| formula | case | theory | remark | result |
|---|---|---|---|---|
| (101) surface of α-cristobalite SiO2 with 4.9 single Si-OH groups per nm² | reaction O-H* + Ru(EtCp)2 → O-Ru(EtCp)* + EtCpH (Ru(EtCp)2 = bis(ethylcyclopentadienyl)ruthenium) at a full inhibitor layer of (dimethylamino)trimethylsilane (bound by SiMe3(NMe2) + H* → SiC3H9* + C2H7N; 2.5 per nm²), cell footprint 1.63 nm², gas pressure set to 10 Pa | transition-state theory on r2SCAN+rVV10 | not checked against measurements; a higher saddle may lie on the way; with estimated vibrations | kB T² d ln k/dT for the reaction from the adsorbed state at 250 °C 3.70 eV; log10(A / s⁻¹) for the reaction from the adsorbed state at 250 °C 11.1; log10 k_fwd (k_fwd in s⁻¹, adsorbed reactant) at 250 °C -24.6; log10(k_−1/s⁻¹) for the reverse step at 250 °C 6.3; log10 of the reaction probability at 250 °C -37.8 |
| amorphous Si3N4 at coverages of 4.3 NH2/nm² and 4.3 NH/nm² after conversion of one N-H* site to N-MoF5* by MoF6 with release of HF | reaction MoF5* + H2 → MoHF4* + HF, cell footprint 1.16 nm², gas pressure set to 10 Pa | transition-state theory on HSE06-D3(BJ)//r2SCAN+rVV10 | not checked against measurements; its edge-sharing tetrahedra may be unusually reactive; one patch of a glass that a learned potential made; the precursor's own reaction is doubtful; the saddle may be that of another motion; the slab has a lower form | kB T² d ln k/dT for the reaction from the adsorbed state at 250 °C 1.07 eV; log10 k_fwd (k_fwd in s⁻¹, adsorbed reactant) at 250 °C -1.0; log10(k_−1/s⁻¹) for the reverse step at 250 °C 7.4; log10 of the reaction probability at 250 °C -13.5 |